formula; space group; system; functional; remark; result
HfGaGe(010) surface; Cmcm, #63; -; r²SCAN; on (010), C next to Hf, H to Ge and Hf; "CH4 dissociation barrier relative to the adsorbed molecule at the r2SCAN level 1.57 eV; energy barrier for dissociating gaseous CH4 on the surface (r²SCAN) 1.506 eV; DFT-r2SCAN energy of side-by-side CH4 dissociation products 1.46 eV; r2SCAN transition-state energy for CH4 dissociation 1.51 eV"
antiperovskite Nd3SnN; -; -; r²SCAN; -; bulk modulus B 85 GPa
Sc8CoZn2; C2/m, #12; -; r²SCAN; the magnetic order is undecided; "site magnetic moment (max.) 1.33 μB; J_s 0.00 T; magnitude of the spin polarisation P at the Fermi energy 0.00 %; min(E_non-FM) − E_FM -2 meV per magnetic atom"
Y5Zr3N8; R-3m, #166; B(i); r²SCAN; -; ΔM_tot of the cell on adding one B atom 0.00 μB
CuCd2GaSe4; I-42m, #121; -; HSE; -; calculated lowest direct bandgap 1.36 eV
K2Si4O9; P-1, #2; ion: Cu, by: interstitial, directions: 1; a search for hops corrected in HSE06 (with a learned potential, which alone relaxed some or all structures); here with no correction for the supercell's size; copper interstitial migration energy along the most favorable pathway (HSE06) 0.732 eV
In18Mo2ReO36; P-3, #147; -; HSE; -; calculated E_gap 1.56 eV
BaGe; Cmcm, #63; -; r²SCAN; -; bulk modulus B 32 GPa
HgCdTe2; P-4m2, #115; H(i); the study of a defect (r2SCAN+rVV10, against HSE06's band edges); -; defect formation energy E_f (E_F at midgap, most favorable chemical potentials) 1.43 eV
Ba4CeO6; R-3c, #167; -; r2SCAN+rVV10; -; calculated E_gap 2.57 eV
Pb8Zr5Ti3O24; Pm, #6; Cl(i); the study of a defect in HSE06 (with r2SCAN's lattice and size correction); -; "donor level below the CBM (HSE06) 2.42 eV; defect acceptor ionization energy E_A − E_V calculated with HSE06 1.24 eV; HSE06 depth of the defect's deepest level from the nearer band edge 1.24 eV"
OsSbTe; P21/c, #14; -; r2SCAN+rVV10; -; "G 92 GPa; Young's modulus (Y) 225 GPa"